* CrCo3 [I4/mmm, tetragonal]: PBEsol (remark: doubtful) bulk modulus B 234 GPa
* Nb3V2N5 [Cm]: MACE-MPA-0 (machine-learned potential) bulk modulus B 330 GPa
* rubidium bromide [R3m, rhombohedral]: PET-OMAD-S+D3(BJ) (machine-learned potential) bulk modulus B 16 GPa; vs expt.: RbBr (rocksalt, Fm-3m): bulk modulus = 13 GPa (293 K)
* Nb2WSiGe5 [C2, monoclinic]: PBEsol bulk modulus B 174 GPa
* Ca4PdAu2Ag [R-3m, rhombohedral]: PET-OMat-S (machine-learned potential) bulk modulus B 47 GPa
* Al2B4AsP3Sb2 [Cm]: PET-OMAD-S (machine-learned potential) bulk modulus B 101 GPa
* ordered Rb0.75K0.25CO [Amm2, orthorhombic]: SevenNet-0 (machine-learned potential) bulk modulus B 19 GPa
* Zr6AlGaP [P-6, hexagonal]: PBEsol bulk modulus B 123 GPa
* HfLiAu3Hg [Cm, monoclinic]: MACE-MPA-0 (machine-learned potential) bulk modulus B 78 GPa
* TaCuGe [Pnma, orthorhombic]: PET-OMAD-S (machine-learned potential) bulk modulus B 167 GPa
* RuNi3Ge2 [Pmc21, orthorhombic]: PET-OMat-S (machine-learned potential) bulk modulus B 183 GPa
* Pd5S [P-1, triclinic]: PET-OMat-S (machine-learned potential) bulk modulus B 145 GPa
* Sr3SeTe2 [Immm]: PBEsol bulk modulus B 39 GPa
* SrNiGe3 [I4mm, tetragonal]: PET-OMat-S (machine-learned potential) bulk modulus B 73 GPa
* Mg2ScPd2 [P-3m1]: PBEsol bulk modulus B 83 GPa
* Zr5Mo [P4/mmm, tetragonal]: MACE-MPA-0 (machine-learned potential) bulk modulus B 99 GPa